Simulation summary

compound; space group; system; functional; remark; result
In₃GaSb₄; I4̄2m; H interstitial; r2SCAN+rVV10, against HSE06's band edges; -; "depth of the deepest CTL from the closest band edge 0.06 eV; donor CTL below the CB minimum 0.06 eV; acceptor level position above Ev 0.36 eV; formation energy of interstitial H⁺ with the Fermi level at the valence band maximum 1.57 eV"
Bi₄SeS₅; C2/m; H interstitial; a hydrogen-like model (on r2SCAN+rVV10's band mass); a hydrogen-like estimate; "depth of the deepest CTL from the closest band edge 0.00 eV; donor CTL below the CB minimum 0.00 eV"
10H-SiC; P3m1; Al interstitial; r2SCAN, against HSE06's band edges; -; depth of the deepest CTL from the closest band edge 0.85 eV
BaSr₃Ti₄O₁₂; I4mm; Ni interstitial; r2SCAN, against HSE06's band edges; -; depth of the deepest CTL from the closest band edge 0.98 eV
Ag₂HgSiTe₄; I4̄2m; Nb dopant on an Ag site; r2SCAN+rVV10, against HSE06's band edges; -; depth of the deepest CTL from the closest band edge 0.05 eV
Bi₄As₂S₃; P3̄m1; Cl interstitial; r2SCAN+rVV10, against HSE06's band edges; -; depth of the deepest CTL from the closest band edge 0.06 eV
orthorhombic Sr₂ScGaO₅; -; N dopant on an O site; r2SCAN+rVV10, against HSE06's band edges; -; "depth of the deepest CTL from the closest band edge 1.55 eV; donor CTL below the CB minimum 3.84 eV; acceptor level position above Ev 1.55 eV; classical carrier capture barrier ΔEb 0.95 eV; acceptor-related emission peak energy 1.96 eV"
As₂Te₂S; R3̄m; H interstitial; r2SCAN+rVV10, against HSE06's band edges; relaxed again to a volume 8% larger than its try's; "depth of the deepest CTL from the closest band edge 0.17 eV; donor CTL below the CB minimum 0.17 eV; acceptor level position above Ev 0.84 eV; formation energy of interstitial H⁺ with the Fermi level at the valence band maximum 0.70 eV"
Cd₄Se₃S; Pmn2₁; Na dopant on a Cd site; r2SCAN+rVV10, against HSE06's band edges; -; "depth of the deepest CTL from the closest band edge 0.35 eV; acceptor level position above Ev 0.35 eV; acceptor-related emission peak energy 1.07 eV"
stannite CuZn₂InS₄; -; P dopant on a S site; r2SCAN, against HSE06's band edges; -; "depth of the deepest CTL from the closest band edge 0.97 eV; acceptor level position above Ev 0.97 eV; classical carrier capture barrier ΔEb 0.99 eV; acceptor-related emission peak energy 0.87 eV"
SrSCl; Immm; H interstitial; r2SCAN+rVV10, against HSE06's band edges; -; "depth of the deepest CTL from the closest band edge 1.43 eV; donor CTL below the CB minimum 1.78 eV; acceptor level position above Ev 1.69 eV; formation energy of interstitial H⁺ with the Fermi level at the valence band maximum 0.41 eV"
CaSi2O5; P-1; interstitial Al; r2SCAN, against HSE06's band edges; -; depth of the deepest CTL from the closest band edge 3.23 eV
PbF₂; Fm3̄m; H interstitial; r2SCAN+rVV10, against HSE06's band edges; -; "depth of the deepest CTL from the closest band edge 2.15 eV; donor CTL below the CB minimum 2.15 eV; acceptor level position above Ev 3.56 eV; formation energy of interstitial H⁺ with the Fermi level at the valence band maximum -1.55 eV"
C₅H₄O₂N₄; P1̄; B dopant on a C site; r2SCAN+rVV10, against HSE06's band edges; -; "depth of the deepest CTL from the closest band edge 1.15 eV; donor CTL below the CB minimum 2.06 eV; acceptor transition level of the dopant relative to the valence-band maximum 2.01 eV"
ZnIn₄P₄S; R3m; Mg dopant on an In site; a hydrogen-like model (on r2SCAN+rVV10's band mass); a hydrogen-like estimate; "depth of the deepest CTL from the closest band edge 0.05 eV; acceptor transition level of the dopant relative to the valence-band maximum 0.05 eV"
Si19Te8; R3c; Mn on Te's site; r2SCAN, against HSE06's band edges; -; depth of the deepest CTL from the closest band edge 0.53 eV